Computed values

With r²SCAN+SOC, we obtain for CaTiS3 (Pnma) (remark: The undoped crystal's own electrons and holes change the coefficient by 10 μV/K or more up to 10¹⁸ per cm³ at 600 K and up to 10¹⁹ at 900 K, and the second set's often at heavier doping and lower temperature too. Those values, of which some even have their sign reversed, hang on the gap, and on giving electrons and holes the same relaxation time. r2SCAN usually makes a gap too narrow. HSE06 gives these bands a gap of 1.00 eV) a undoped conductivity over relaxation time (c, 300 K) of 7.3e-05 ×10¹⁸ per Ω m s, a undoped conductivity over relaxation time (c, 600 K) of 0.040 ×10¹⁸ per Ω m s and a undoped conductivity over relaxation time (c, 900 K) of 0.43 ×10¹⁸ per Ω m s.

With r²SCAN, we obtain for AgAlGeO4 (I-4) (at 600 K) a lattice thermal conductivity of 1.6 W/(m K), an isotopically pure lattice thermal conductivity of 1.6 W/(m K), a lattice thermal conductivity in 100 nm grains of 1.4 W/(m K), a lattice thermal diffusivity of 0.61 mm²/s, an isochoric heat capacity of 2.62 MJ/(m³ K) and a heat capacity weighted anharmonic linewidth percent of frequency of 6.6.